CoNi5 [No. 10], (100) in-plane biaxial strain of +1%; PBEsol; magnetic moment: 0.79 μ_B/atom
NiMn2TiO6 [No. 146]; HSE06; magnetic moment: 0.40 μ_B/atom
Ag2CuF4 [No. 64], (001) in-plane biaxial strain of +1%; PBEsol+SOC; magnetic moment: 0.14 μ_B/atom
CuMn2O4 [No. 227], ++−− spin pattern; MS2; magnetic moment: 0.00 μ_B/atom
ScFe2Ga4 [No. 139], external pressure of 8 GPa; MS1; magnetic moment: 0.51 μ_B/atom
MgMnCu4Zn2 [No. 123], (100) in-plane biaxial strain of +3%; r2SCAN; magnetic moment: 0.00 μ_B/atom
SrMnSn [P4/nmm], at 0.5 GPa; HSE06; magnetic moment: 0.00 μ_B/atom
Fe2Li6CuAg [No. 8], at the lattice parameters of Fe2Pd6CuAg; v2-sregTM; magnetic moment: 0.50 μ_B/atom
Ag2MnCl4 [No. 82]; PBEsol+SOC; magnetic moment: 0.71 μ_B/atom
Ag7Ni3 [No. 12]; HSE06; magnetic moment: 0.25 μ_B/atom
LuCoGaO4 [Cm], at 12 GPa; HSE06; magnetic moment: 0.00 μ_B/atom
ZnCdMnNbO6 [No. 1], collinear AFM, moments changing sign from one (100) plane to the next; r2SCAN; magnetic moment: 0.00 μ_B/atom
Fe2CrCSn [No. 123], (001) in-plane biaxial strain of +1%; PBEsol; magnetic moment: 0.73 μ_B/atom
BaVNiAs2 [No. 119], up-up-down spin configuration; LDA; magnetic moment: 0.06 μ_B/atom
Co7Ag [No. 42], (001) in-plane biaxial strain of +3%; r2SCAN; magnetic moment: 1.59 μ_B/atom
InFeTa2O8 [No. 8]; HSE06; magnetic moment: 0.42 μ_B/atom
CdCoF5 [No. 71]; r2SCAN (remark: doubtful: two programs disagree under PBEsol); magnetic moment: 0.57 μ_B/atom
NpSn3 [No. 221], (001) in-plane biaxial strain of +3%; LDA; magnetic moment: 0.00 μ_B/atom
Ni8N [No. 225], +1.5% strain along [001], no Poisson relaxation; rMS-RPBEl; magnetic moment: 0.36 μ_B/atom
NbCu2CoAl2 [No. 51], at the lattice parameters of NbRu2CoAl2; HSE06; magnetic moment: 0.14 μ_B/atom
MnCoBi3 [No. 65], applied [001]–[010] shear of +5.4%; AM05; magnetic moment: 0.77 μ_B/atom
Co4Ag3 [No. 139], at the lattice parameters of Ir4Ag3; PBEsol; magnetic moment: 0.97 μ_B/atom
MoMn3B4 [No. 6]; PBEsol; magnetic moment: 0.70 μ_B/atom
CrRh6Ag [P4/mmm]; WC; magnetic moment: 0.06 μ_B/atom
Lu2IrCo [No. 123], external pressure of 5 GPa; PBEsol; magnetic moment: 0.08 μ_B/atom
Fe2PdAl2B2 [No. 65], (001) in-plane biaxial strain of -0.8%; PBEsol; magnetic moment: 0.29 μ_B/atom
BaNi3O4 [No. 65]; PBEsol (remark: not the ground state); magnetic moment: 0.21 μ_B/atom
gamma-MnS; PBEsol+SOC (remark: not the ground state); magnetic moment: 2.44 μ_B/atom
LaMnSiN [No. 129], -1.2% strain applied along the [001] axis; PBEsol; magnetic moment: 0.31 μ_B/atom
HfVS3Te [P3m1], +3% biaxial strain in the (0001) plane; TM; magnetic moment: 0.19 μ_B/atom
Co4PtPd2Ni3 [No. 99], external pressure of 10 GPa; HSE06 (remark: doubtful: the run may have ended in a false, metastable or unconverged electronic or spin state); magnetic moment: 1.09 μ_B/atom
CoPd5Ni6 [No. 25]; PBEsol; magnetic moment: 0.61 μ_B/atom